DFT results

PBEsol+DMFT at 600 K, paramagnetic gives Mg3Mn2O5 [R-3m] (double counting: following, bands: pbesol, kelvin: 600) a PM-phase electronic gap within DMFT of 4.5 eV, a largest dynamically screened local magnetic moment along a single axis in the paramagnetic phase (DMFT) of 4.85 Bohr magnetons and a largest instantaneous local magnetic moment along one axis from DMFT of 4.86 Bohr magnetons.
PBEsol+DMFT at 600 K, paramagnetic gives bixbyite Ti$_2$O$_3$ [#206] (double counting: following, bands: pbesol, kelvin: 600) a PM-phase electronic gap within DMFT of 0.0 eV, a largest dynamically screened local magnetic moment along a single axis in the paramagnetic phase (DMFT) of 0.95 Bohr magnetons and a largest instantaneous local magnetic moment along one axis from DMFT of 1.32 Bohr magnetons. As measured, Ti2O3 (phase not stated) has a band gap of 0.2 eV (semiconducting phase below 390 K).
r²SCAN+DMFT at 600 K, paramagnetic predicts that Li4Ni3Pd3Nb2O16 [P1] (double counting: following, bands: r2scan, kelvin: 600) has a PM-phase electronic gap within DMFT of 1.8 eV, a largest dynamically screened local magnetic moment along a single axis in the paramagnetic phase (DMFT) of 1.86 Bohr magnetons and a largest instantaneous local magnetic moment along one axis from DMFT of 1.90 Bohr magnetons.
PBEsol+DMFT at 600 K, paramagnetic predicts that CoGeS$_3$ [#20] (double counting: following, bands: pbesol, kelvin: 600) has a PM-phase electronic gap within DMFT of 2.0 eV, a largest dynamically screened local magnetic moment along a single axis in the paramagnetic phase (DMFT) of 2.75 Bohr magnetons and a largest instantaneous local magnetic moment along one axis from DMFT of 2.80 Bohr magnetons.
PBEsol+DMFT at 600 K, paramagnetic gives brownmillerite La$_2$Co$_2$O$_5$ (double counting: following, kelvin: 600) a PM-phase electronic gap within DMFT of 2.6 eV, a largest dynamically screened local magnetic moment along a single axis in the paramagnetic phase (DMFT) of 2.90 Bohr magnetons and a largest instantaneous local magnetic moment along one axis from DMFT of 2.88 Bohr magnetons.
PBEsol+DMFT at 600 K, paramagnetic predicts that 2H-CrS2 [P63/mmc] (double counting: following, bands: pbesol, kelvin: 600) has a PM-phase electronic gap within DMFT of 0.3 eV, a largest dynamically screened local magnetic moment along a single axis in the paramagnetic phase (DMFT) of 0.04 Bohr magnetons and a largest instantaneous local magnetic moment along one axis from DMFT of 1.99 Bohr magnetons.
PBEsol+DMFT at 600 K, paramagnetic predicts that BeNiScO$_4$ [#62] (double counting: following, bands: pbesol, kelvin: 600) has a PM-phase electronic gap within DMFT of 0.0 eV, a largest dynamically screened local magnetic moment along a single axis in the paramagnetic phase (DMFT) of 0.99 Bohr magnetons and a largest instantaneous local magnetic moment along one axis from DMFT of 1.36 Bohr magnetons.
PBEsol+DMFT at 600 K, paramagnetic predicts that rock-salt NiO (double counting: following, bands: pbesol, kelvin: 600) has a PM-phase electronic gap within DMFT of 4.4 eV, a largest dynamically screened local magnetic moment along a single axis in the paramagnetic phase (DMFT) of 1.88 Bohr magnetons and a largest instantaneous local magnetic moment along one axis from DMFT of 1.91 Bohr magnetons. When NiO (NaCl type, Fm-3m) is measured, the band gap is 4.0 eV (approximate experimental value).
r²SCAN+DMFT at 600 K, paramagnetic predicts that NiAlO2 [P21/m] (double counting: following, bands: r2scan, kelvin: 600) has a PM-phase electronic gap within DMFT of 0.0 eV, a largest dynamically screened local magnetic moment along a single axis in the paramagnetic phase (DMFT) of 0.48 Bohr magnetons and a largest instantaneous local magnetic moment along one axis from DMFT of 1.06 Bohr magnetons.
r²SCAN+DMFT at 600 K, paramagnetic gives Li$_4$Ni$_3$Mn$_3$Nb$_2$O$_{16}$ [#1] (double counting: following, bands: r2scan, kelvin: 600) a PM-phase electronic gap within DMFT of 2.7 eV, a largest dynamically screened local magnetic moment along a single axis in the paramagnetic phase (DMFT) of 2.94 Bohr magnetons and a largest instantaneous local magnetic moment along one axis from DMFT of 3.11 Bohr magnetons.
r²SCAN+DMFT at 600 K, paramagnetic gives PbNi$_2$HfO$_6$ [#146] (double counting: following, bands: r2scan, kelvin: 600) a PM-phase electronic gap within DMFT of 1.9 eV, a largest dynamically screened local magnetic moment along a single axis in the paramagnetic phase (DMFT) of 1.88 Bohr magnetons and a largest instantaneous local magnetic moment along one axis from DMFT of 1.91 Bohr magnetons.
PBEsol+DMFT at 600 K, paramagnetic predicts that MgFe$_4$O$_5$ [#2] (double counting: following, bands: pbesol, kelvin: 600) has a PM-phase electronic gap within DMFT of 2.5 eV, a largest dynamically screened local magnetic moment along a single axis in the paramagnetic phase (DMFT) of 3.86 Bohr magnetons and a largest instantaneous local magnetic moment along one axis from DMFT of 3.88 Bohr magnetons.
r²SCAN+DMFT at 600 K, paramagnetic predicts that HfVO$_3$ [#161] (double counting: following, bands: r2scan, kelvin: 600) has a PM-phase electronic gap within DMFT of 2.8 eV, a largest dynamically screened local magnetic moment along a single axis in the paramagnetic phase (DMFT) of 2.88 Bohr magnetons and a largest instantaneous local magnetic moment along one axis from DMFT of 2.97 Bohr magnetons.
r²SCAN+DMFT at 600 K, paramagnetic predicts that InCrO$_4$ [#63] (double counting: following, bands: r2scan, kelvin: 600) has a PM-phase electronic gap within DMFT of 0.0 eV, a largest dynamically screened local magnetic moment along a single axis in the paramagnetic phase (DMFT) of 0.93 Bohr magnetons and a largest instantaneous local magnetic moment along one axis from DMFT of 1.76 Bohr magnetons.
r²SCAN+DMFT at 600 K, paramagnetic predicts that VSe2 [Pa-3] (double counting: following, bands: r2scan, kelvin: 600) has a PM-phase electronic gap within DMFT of 1.4 eV.
r²SCAN+DMFT at 600 K, paramagnetic predicts that CuBe$_3$O$_4$ [#121] (double counting: following, bands: r2scan, kelvin: 600) has a PM-phase electronic gap within DMFT of 4.1 eV, a largest dynamically screened local magnetic moment along a single axis in the paramagnetic phase (DMFT) of 0.90 Bohr magnetons and a largest instantaneous local magnetic moment along one axis from DMFT of 0.96 Bohr magnetons.
PBEsol+DMFT at 600 K, paramagnetic predicts that Fe5O7 [Cm] (remark: probably too wide) has a PM-phase electronic gap within DMFT of 3.7 eV.
r²SCAN+DMFT at 600 K, paramagnetic gives Ti$_2$Si$_2$O$_7$ [#2] (double counting: following, bands: r2scan, kelvin: 600) a PM-phase electronic gap within DMFT of 2.2 eV, a largest dynamically screened local magnetic moment along a single axis in the paramagnetic phase (DMFT) of 0.98 Bohr magnetons and a largest instantaneous local magnetic moment along one axis from DMFT of 1.28 Bohr magnetons.
r²SCAN+DMFT at 600 K, paramagnetic gives Ni$_2$TaO$_4$ [#10] (double counting: following, bands: r2scan, kelvin: 600) a PM-phase electronic gap within DMFT of 2.5 eV, a largest dynamically screened local magnetic moment along a single axis in the paramagnetic phase (DMFT) of 1.88 Bohr magnetons and a largest instantaneous local magnetic moment along one axis from DMFT of 1.92 Bohr magnetons.
PBEsol+DMFT at 600 K, paramagnetic predicts that ZnNiRuO4 [Imma] (double counting: following, bands: pbesol, kelvin: 600) has a PM-phase electronic gap within DMFT of 0.5 eV, a largest dynamically screened local magnetic moment along a single axis in the paramagnetic phase (DMFT) of 1.85 Bohr magnetons and a largest instantaneous local magnetic moment along one axis from DMFT of 2.07 Bohr magnetons.
PBEsol+DMFT at 600 K, paramagnetic gives Mg2HfV2O6 [Pnma] (double counting: following, bands: pbesol, kelvin: 600) a PM-phase electronic gap within DMFT of 2.7 eV, a largest dynamically screened local magnetic moment along a single axis in the paramagnetic phase (DMFT) of 2.87 Bohr magnetons and a largest instantaneous local magnetic moment along one axis from DMFT of 2.96 Bohr magnetons.
PBEsol+DMFT at 600 K, paramagnetic predicts that Li$_2$NiMn$_2$AlO$_8$ [#12] (double counting: following, bands: pbesol, kelvin: 600) has a PM-phase electronic gap within DMFT of 0.6 eV, a largest dynamically screened local magnetic moment along a single axis in the paramagnetic phase (DMFT) of 2.97 Bohr magnetons and a largest instantaneous local magnetic moment along one axis from DMFT of 3.16 Bohr magnetons.
PBEsol+DMFT at 600 K, paramagnetic predicts that CaLaCoRuO6 [P21] (double counting: following, kelvin: 600) has a PM-phase electronic gap within DMFT of 1.3 eV, a largest dynamically screened local magnetic moment along a single axis in the paramagnetic phase (DMFT) of 2.78 Bohr magnetons and a largest instantaneous local magnetic moment along one axis from DMFT of 2.82 Bohr magnetons.
PBEsol+DMFT at 600 K, paramagnetic predicts that NiAlO$_2$(OH)$_2$ [#26] (double counting: following, kelvin: 600) has a PM-phase electronic gap within DMFT of 0.0 eV, a largest dynamically screened local magnetic moment along a single axis in the paramagnetic phase (DMFT) of 1.00 Bohr magnetons and a largest instantaneous local magnetic moment along one axis from DMFT of 1.35 Bohr magnetons.
PBEsol+DMFT at 600 K, paramagnetic gives FeSi$_2$O$_6$ [#15] (double counting: following, bands: pbesol, kelvin: 600) a PM-phase electronic gap within DMFT of 1.1 eV, a largest dynamically screened local magnetic moment along a single axis in the paramagnetic phase (DMFT) of 3.85 Bohr magnetons and a largest instantaneous local magnetic moment along one axis from DMFT of 3.96 Bohr magnetons.
r²SCAN+DMFT at 600 K, paramagnetic gives Ca$_2$VO$_4$ [#64] (double counting: following, bands: r2scan, kelvin: 600) a PM-phase electronic gap within DMFT of 0.0 eV, a largest dynamically screened local magnetic moment along a single axis in the paramagnetic phase (DMFT) of 0.90 Bohr magnetons and a largest instantaneous local magnetic moment along one axis from DMFT of 1.54 Bohr magnetons.